Calculated properties

We ran r2SCAN on a hexagonal Ca1 Ga4 Y1(0001) slab [#191] (remark: on the Ca side of (0001), next to Ca and Ga) and found that its barrier to splitting gaseous N2 in r2SCAN is 0.46 eV, its barrier to splitting adsorbed N2 in r2SCAN is 1.51 eV, its transition-state energy for splitting N2 in r2SCAN is 0.46 eV and its energy of N2's fragments side by side in r2SCAN is -1.19 eV.
When a Mn2GaC MAX phase(10-10) slab [#194] is calculated with r2SCAN (remark: on (10−10), next to Ga and Mn), the barrier to splitting gaseous N2 in r2SCAN is 2.41 eV, the barrier to splitting adsorbed N2 in r2SCAN is 2.50 eV, the transition-state energy for splitting N2 in r2SCAN is 2.410 eV and the energy of N2's fragments side by side in r2SCAN is 0.43 eV.
When an orthorhombic Co2 Hf1 Mo1 Si2(120) slab [#31] is calculated with r2SCAN (remark: on (120), next to Co, Hf, Mo and Si), the barrier to splitting gaseous N2 in r2SCAN is 0.02 eV, the barrier to splitting adsorbed N2 in r2SCAN is 1.11 eV, the transition-state energy for splitting N2 in r2SCAN is 0.02 eV and the energy of N2's fragments side by side in r2SCAN is -1.16 eV.
We ran r2SCAN on the (01-111) surface of La2Ir5Ga2 [R-3m] (remark: on (0 1 −1 11), next to Ir and La) and found that its barrier to splitting gaseous N2 in r2SCAN is 0.80 eV, its barrier to splitting adsorbed N2 in r2SCAN is 1.54 eV, its transition-state energy for splitting N2 in r2SCAN is 0.80 eV and its energy of N2's fragments side by side in r2SCAN is -0.60 eV.
We ran r2SCAN on a half-Heusler HfCoAs(110) slab (remark: on (110), next to Co and Hf) and found that its barrier to splitting gaseous N2 in r2SCAN is 0.76 eV, its barrier to splitting adsorbed N2 in r2SCAN is 2.30 eV and its transition-state energy for splitting N2 in r2SCAN is 0.76 eV.
When the (110) surface of Ru2ZrAl [Fm-3m] is calculated with r2SCAN (remark: on (110), next to Al, Ru and Zr), the barrier to splitting gaseous N2 in r2SCAN is 0.50 eV, the barrier to splitting adsorbed N2 in r2SCAN is 2.03 eV, the transition-state energy for splitting N2 in r2SCAN is 0.50 eV and the energy of N2's fragments side by side in r2SCAN is -1.39 eV.
We ran r2SCAN on a monoclinic B2 Ta1 W1(21-1) slab [#12] (remark: on (21−1), next to Ta) and found that its barrier to splitting gaseous N2 in r2SCAN is 0.49 eV.
When an orthorhombic La1 Ni1 Sn1 Sr1(101) slab [#62] is calculated with r2SCAN (remark: on (101)), the barrier to splitting gaseous N2 in r2SCAN is 0.00 eV.
We ran r2SCAN on a tetragonal Ba1 Ca1 Zn1(001) slab [#129] (remark: on (001), with the saddle 0.43 eV below the gas) and found that its barrier to splitting gaseous N2 in r2SCAN is 0.00 eV.
When a tetragonal Bi11 La16 Ru1 Te4(100) slab [#139] is calculated with r2SCAN (remark: on the La8RuBi7 side of (100), next to La and Ru), the barrier to splitting gaseous N2 in r2SCAN is 0.17 eV, the barrier to splitting adsorbed N2 in r2SCAN is 0.55 eV, the transition-state energy for splitting N2 in r2SCAN is 0.17 eV and the energy of N2's fragments side by side in r2SCAN is -2.15 eV.
We ran r2SCAN on the (100) surface of antiperovskite La3InO [Pm-3m] (remark: on the La2O side of (100), with the saddle 1.49 eV below the gas) and found that its barrier to splitting gaseous N2 in r2SCAN is 0.00 eV.
When an orthorhombic Co1 Hf1 P1(210) slab [#62] is calculated with r2SCAN (remark: on (210), next to Co and Hf), the barrier to splitting gaseous N2 in r2SCAN is 1.31 eV.
When a hexagonal C2 Ti1 W1(10-10) slab [#194] is calculated with r2SCAN (remark: on (10−10), with the saddle 0.88 eV below the gas), the barrier to splitting gaseous N2 in r2SCAN is 0.00 eV.
When an orthorhombic Ni1 Sc1 Si1(101) slab [#62] is calculated with r2SCAN (remark: on (101), next to Ni, Sc and Si), the barrier to splitting gaseous N2 in r2SCAN is 0.41 eV, the barrier to splitting adsorbed N2 in r2SCAN is 1.19 eV, the transition-state energy for splitting N2 in r2SCAN is 0.41 eV and the energy of N2's fragments side by side in r2SCAN is -0.79 eV.
When the (110) surface of B2 YRh [Pm-3m] is calculated with r2SCAN (remark: on (110), next to Rh and Y), the barrier to splitting gaseous N2 in r2SCAN is 0.50 eV, the barrier to splitting adsorbed N2 in r2SCAN is 1.04 eV, the transition-state energy for splitting N2 in r2SCAN is 0.50 eV and the energy of N2's fragments side by side in r2SCAN is -0.94 eV.
We ran r2SCAN on an orthorhombic Dy2 Ni2 Sn1(112) slab [#71] (remark: on (112), with the saddle 0.38 eV below the gas) and found that its barrier to splitting gaseous N2 in r2SCAN is 0.00 eV.
When an orthorhombic La1 Ni1 Zn1(101) slab [#62] is calculated with r2SCAN (remark: on (101), with the saddle 0.55 eV below the gas), the barrier to splitting gaseous N2 in r2SCAN is 0.00 eV.
When a tetragonal Al1 Li8(110) slab [#139] is calculated with r2SCAN (remark: on (110), with the saddle 1.19 eV below the gas), the barrier to splitting gaseous N2 in r2SCAN is 0.00 eV.
When an orthorhombic Si2 Th1 Y1(001) slab [#51] is calculated with r2SCAN (remark: on the Th side of (001)), the barrier to splitting gaseous N2 in r2SCAN is 0.00 eV.
When a tetragonal Ga4 Y1 Zr1(001) slab [#119] is calculated with r2SCAN (remark: on the Y side of (001), with the saddle 0.25 eV below the gas), the barrier to splitting gaseous N2 in r2SCAN is 0.00 eV.